{"compound": "TiMo₄Cr₃N₈", "space_group": "P3m1", "method": "optB86b-vdW", "mean density of states in a window of roughly ±0.4 eV centred on E_F [states/eV per atom]": 0.570}
{"compound": "HfZr₂NbO₈", "space_group": "P-4m2", "system": "-3% biaxial strain in the (110) plane", "method": "PBEsol", "remark": "doubtful", "mean density of states in a window of roughly ±0.4 eV centred on E_F [states/eV per atom]": 0.247}
{"compound": "SrLaCuO₄", "space_group": "Cmmm", "system": "-2.4% biaxial strain in the (001) plane, other dimensions held", "method": "PBEsol", "mean density of states in a window of roughly ±0.4 eV centred on E_F [states/eV per atom]": 0.238, "energy relative to the unstrained structure [meV atom⁻¹]": 17.66}
{"compound": "LiTi₈O₁₃", "space_group": "R-3", "method": "PBE", "mean density of states in a window of roughly ±0.4 eV centred on E_F [states/eV per atom]": 0.297}
{"compound": "FeGa₂Te₄", "space_group": "P-42m", "system": "at 6 GPa", "method": "PBEsol", "mean density of states in a window of roughly ±0.4 eV centred on E_F [states/eV per atom]": 0.510, "maximum atom-resolved spin moment [μ_B]": 2.732}
{"compound": "HfZrTi2Ge4Si4", "space_group": "C2", "system": "+2.4% uniaxial strain along [100]", "method": "PBEsol", "mean density of states in a window of roughly ±0.4 eV centred on E_F [states/eV per atom]": 0.368, "energy relative to the unstrained structure [meV atom⁻¹]": 8.739, "tension-positive uniaxial stress [GPa]": 7.719}
{"compound": "TiSnSe4", "space_group": "Pmc21", "method": "PBEsol", "mean density of states in a window of roughly ±0.4 eV centred on E_F [states/eV per atom]": 0.391}
{"compound": "Re2Se3Te", "space_group": "P3m1", "system": "on the lattice of W2Se3Te", "method": "PW91", "mean density of states in a window of roughly ±0.4 eV centred on E_F [states/eV per atom]": 0.826, "maximum atom-resolved spin moment [μ_B]": 0.010}
{"compound": "TaNb₂W₃C₅", "space_group": "Cm", "system": "-2% biaxial strain in the (010) plane", "method": "r2SCAN", "mean density of states in a window of roughly ±0.4 eV centred on E_F [states/eV per atom]": 0.363, "energy relative to the unstrained structure [meV atom⁻¹]": 17.18, "avg. in-plane stress (+ = tension) [GPa]": -12.09}
{"compound": "WSe2", "space_group": "Pa-3", "method": "GFN1-xTB (tight binding)", "mean density of states in a window of roughly ±0.4 eV centred on E_F [states/eV per atom]": 1.337, "Voigt–Reuss–Hill shear modulus [GPa]": 57.50, "modulus of elasticity (Hill average) [GPa]": 162.1, "relative energy vs. the 2H polytype [meV atom⁻¹]": 388.5, "Poisson's ratio (Voigt–Reuss–Hill average)": 0.410, "polycrystalline longitudinal sound velocity [km s⁻¹]": 6.195, "observed": "WSe2 (P63/mmc): Young's modulus 258.6 GPa (monolayer)"}
{"compound": "Fe₇CoNi₆", "space_group": "P4/mmm", "system": "-2.4% uniaxial strain along [001]", "method": "PBEsol", "mean density of states in a window of roughly ±0.4 eV centred on E_F [states/eV per atom]": 0.953, "DOS spin polarization near E_F [%]": -22.82, "maximum atom-resolved spin moment [μ_B]": 2.543, "energy relative to the unstrained structure [meV atom⁻¹]": 3.380, "tension-positive uniaxial stress [GPa]": -3.935}
{"compound": "filled skutterudite LaRu₄P₁₂", "system": "-0.5% biaxial strain in the (001) plane", "method": "PBEsol", "remark": "doubtful", "mean density of states in a window of roughly ±0.4 eV centred on E_F [states/eV per atom]": 0.171}
{"compound": "V₃Co₄NiSi₄", "space_group": "Pm", "method": "WC", "mean density of states in a window of roughly ±0.4 eV centred on E_F [states/eV per atom]": 0.924, "DOS spin polarization near E_F [%]": 5.70, "maximum atom-resolved spin moment [μ_B]": 0.911}
{"compound": "HfRu₂IrO₈", "space_group": "C2/m", "method": "PBE", "mean density of states in a window of roughly ±0.4 eV centred on E_F [states/eV per atom]": 0.646}
{"compound": "Fe₈CoNi₃", "space_group": "P-3m1", "method": "AM05", "mean density of states in a window of roughly ±0.4 eV centred on E_F [states/eV per atom]": 1.333, "DOS spin polarization near E_F [%]": -12.50, "maximum atom-resolved spin moment [μ_B]": 2.404}
{"compound": "Ta3NbS8", "space_group": "Pmm2", "system": "+1% biaxial strain in the (010) plane", "method": "PBE+D3(BJ)", "remark": "doubtful", "mean density of states in a window of roughly ±0.4 eV centred on E_F [states/eV per atom]": 0.632}